PBE+U run on GaVO4 (space group P3121) finished: enthalpy of formation = -2.31 eV/atom
PBE run on MoNa₂O₆Ti (space group P4/mmm, tetragonal) finished: enthalpy of formation = -2.25 eV/atom